DFT results

Compound, System, Method, Remark, Result
OH-terminated α-cristobalite SiO2(101) with 4.9 OH nm⁻² as single silanols, "reaction O-AsCl2* + H2O → O-AsCl(OH)* + HCl (co-reactant's ligand exchange; following O-H* + AsCl3 → O-AsCl2* + HCl; the grafted As is bonded to one O of the surface), computational cell spanning 1.63 nm^2", r2SCAN+rVV10, not checked against measurements, "adsorption energy before reaction (negative if bound) -0.79 eV; reaction energy (from the separated reactants to the separated products) 0.26 eV; reaction energy (from the separated reactants to the separated products, at the best site found) 0.01 eV; reaction energy (from the separated reactants to the adsorbed products, before desorption) -0.11 eV; desorption energy of the gaseous product 0.38 eV"
"Si(110), with one H on each top Si atom", "etch step (*Si)(*SiH)2SiBr + H2O(g) → (*Si)(*SiH)SiBr(OH) + *SiH2 (H2O breaking the Si-Si chain bond), 1.25 nm² cell", RPBE//r2SCAN+rVV10, not checked against measurements, adsorption energy before reaction (negative if bound) 0.00 eV; reaction energy (from the separated reactants to the product) 1.27 eV
"H-Ge(100) surface (2×1, 1 H on each dimer atom)", "etch step (*Ge)2(*GeH)GeBr + HBr(g) → (*Ge)2GeBr2 + *GeH2 (HBr breaking the Ge-Ge dimer bond), lateral cell size: 1.28 nm²", RPBE//r2SCAN+rVV10, not checked against measurements, "adsorption energy before reaction (negative if bound) 0.05 eV; reaction energy (from the separated reactants to the product) 0.67 eV; reaction energy (from the separated reactants to the product, at the best site found) 0.34 eV"